Calculated properties

CeIrIn (P-62m) / PBE / net magnetization: 0.00 Bohr magnetons per atom
GdInO$_3$ (gadolinium indate) (P6$_3$/mmc, hexagonal) / r²SCAN / max. atomic moment: 6.87 μB / magnetisation μ$_{0M}$: 0.00 T / energy gain of the FM state over the most stable alternative spin configuration: -3 meV per magnetic atom
MnInGaO$_4$ (manganese indium gallium oxide) (R3m, rhombohedral) / r²SCAN+U+rVV10 / net magnetization: 0.00 Bohr magnetons per atom
TlCoCl$_3$ (thallium cobalt trichloride) (P6$_3$/mmc, hexagonal) / r²SCAN+U+rVV10 / max. atomic moment: 2.65 μB / magnetisation μ$_{0M}$: 0.00 T / energy gain of the FM state over the most stable alternative spin configuration: -13 meV per magnetic atom